DFT results

Task: estimate the r2SCAN result for Sn2SiGeO8 (Immm).
Answer: bulk modulus 243 GPa

Q: What does SevenNet-0 (machine-learned potential) give for ordered Sn0.5Si0.5O2 (I4_1/amd)?
A: The bulk modulus is 194 GPa.